DFT-PBEsol run on YSc3In2N6 (space group #5), neutral missing scandium atom (site 3 of 3), 36-atom cell (remark: doubtful) finished: net spin magnetization integrated over the cell = 0.260 μB, maximum site-projected spin moment = 0.027 μB
optPBE-vdW run on Y6Pd4MgGa (space group #139) finished: volume = 22.9 A^3/atom
optB88-vdW run on Ti3TaAl4 (space group #12), gallium substituting for aluminum (site 1 of 2), 1 in 16 (remark: doubtful: it includes the strain energy of another functional's geometry) finished: substitution energy E_sub = 0.03 eV
vdW-DF-cx run on Zr3ZnN (110) surface (space group #63), 12.7 Å film finished: electronic density of states near the Fermi level (within about 0.2 eV) = 0.898 states/eV per atom
DFT (r2SCAN) run on ordered GaP0.125As0.5Sb0.375 (space group #8), neutral phosphorus antisite on the antimony site (site 1 of 3), 32-atom cell, from the pure elements finished: formation energy = -0.50 eV
DFT-PBEsol run on Sc5Zn4Al (space group #123) finished: electronic density of states near the Fermi level (within about 0.2 eV) = 0.838 states/eV per atom
hybrid DFT (HSE06) run on LaZrSbO6 (space group #149) finished: theoretical minimum direct band gap = 5.146 eV
DFT-PBEsol run on FeSc2Si2 (space group #71) finished: electronic density of states near the Fermi level (within about 0.4 eV) = 0.703 states/eV per atom
DFT (r2SCAN) run on Rb2AuBi (space group #63), platinum substituting for gold, 1 in 8 finished: theoretical largest energy gap near the Fermi level = 0.699 eV, theoretical E_LUMO − E_HOMO = 0.214 eV
rVV10 run on HfPt2S2Se4 (space group #156), phosphorus substituting for sulfur (next to 3 Hf), 1 in 8 finished: substitution energy E_sub = 2.06 eV
DFT (r2SCAN) run on Ba2LuBiO6 (space group C2/m) finished: a = 10.43 Å, b-axis lattice constant = 6.024 Å, lattice constant c = 6.047 Å
SCAN run on B3P2As (space group #156) finished: theoretical band gap = 1.33 eV
DFT-PBEsol run on W2AlGaSe8 (space group Cm) finished: K0 = 66 GPa
hybrid DFT (HSE06) run on Nb5CrCN5 (space group #6), bismuth substituting for niobium (site 5 of 5), 1 in 10 (remark: not the ground state) finished: electronic density of states near the Fermi level (within about 0.4 eV) = 0.252 states/eV per atom, near-EF spin polarization = 4.61 %, net spin magnetization integrated over the cell = 6.165 μB, maximum site-projected spin moment = 2.970 μB
r2SCAN+D3(BJ) run on Ga4Al4Te3Se5 (space group P3m1), neutral Te vacancy (site 2 of 3), 48-atom cell finished: average outward relaxation of the first-neighbor shell around the defect = -0.460 Å, maximum host-atom displacement = 0.478 Å
MACE-MPA-0 (machine-learned potential) run on Cs2MgI4 (100) surface (space group #139), 8.7 Å film finished: E_surf = 0.14 J/m2
DFT (LDA) run on Cu2NiZnTe4 (space group #121), bismuth substituting for tellurium, 1 in 16 (remark: doubtful: it includes the strain energy of another functional's geometry) finished: substitution energy E_sub = 1.01 eV
optB86b-vdW run on Zn3Sb2O6 (space group #14) finished: directionally averaged hole effective mass (harmonic mean) = 3.045 m₀
BEEF-vdW run on Rh2PtNi (space group P4/mmm), Li substituting for Ni, 1 in 8 finished: electronic density of states near the Fermi level (within about 0.4 eV) = 1.388 states/eV per atom, near-EF spin polarization = -22.22 %, net spin magnetization integrated over the cell = 12.83 μB, maximum site-projected spin moment = 0.817 μB
HSEsol run on Sc2ZrN2 (11-20) surface (space group #166), 8.0 Å film finished: theoretical band gap = 0.00 eV
DFT-PBEsol run on LaAu3 (space group #194) finished: K0 = 96 GPa
hybrid DFT (HSE06) run on MgSc2Fe (110) surface (space group #123), 11.0 Å film finished: electronic density of states near the Fermi level (within about 0.2 eV) = 0.517 states/eV per atom
DFT-PBEsol run on BaNiSb (space group #198) (remark: without LO-TO splitting) finished: top zone-centre optical mode = 242 cm^-1
MACE-MPA-0 (machine-learned potential) run on Ti3Pd4 (space group R-3), Cu substituting for Pd (8-fold site), 1 in 16 finished: substitution energy E_sub = 0.72 eV
DFT-PBEsol run on Ti2Ag (space group #139), sodium substituting for silver, 1 in 9 finished: electronic density of states near the Fermi level (within about 0.4 eV) = 0.850 states/eV per atom
DFT-PBEsol run on Ta2Pt9Ni (space group P4/mmm), neutral Pt vacancy (site 3 of 4), 24-atom cell finished: electronic density of states near the Fermi level (within about 0.4 eV) = 0.766 states/eV per atom, near-EF spin polarization = -23.77 %, net spin magnetization integrated over the cell = 1.862 μB, maximum site-projected spin moment = 0.588 μB
MS0 run on YCuPb, (10-10) film, about 8 Å thick finished: theoretical band gap = 0.00 eV
hybrid DFT (HSE06) run on TiRhCoZn (110) surface (space group #216), 8.3 Å film finished: electronic density of states near the Fermi level (within about 0.2 eV) = 0.395 states/eV per atom
hybrid DFT (HSE06) run on AlB2-type BaGa2 (11-20) surface, 4.4 Å film (remark: doubtful: it includes the strain energy of another functional's geometry) finished: E_surf = 0.71 J/m2
PBEsol+DMFT run on Ti2Cu3 (space group #139) finished: largest persistent d-electron local moment in the paramagnet = 0.390 μB, maximum short-time (τ = 0) d-shell moment = 1.703 μB, quasiparticle mass enhancement factor m*/mb = 1.370
DFT-PBEsol run on K2BaCuN6O12 (space group #69), neutral barium antisite on the potassium site, 44-atom cell finished: electronic density of states near the Fermi level (within about 0.4 eV) = 0.118 states/eV per atom, near-EF spin polarization = -36.05 %, net spin magnetization integrated over the cell = 1 μB, maximum site-projected spin moment = 0.286 μB
r2SCAN+D3(BJ) run on RuI3 (space group #162), neutral missing ruthenium atom, 24-atom cell (remark: doubtful: the smearing may have much effect on the result) finished: net spin magnetization integrated over the cell = 7.523 μB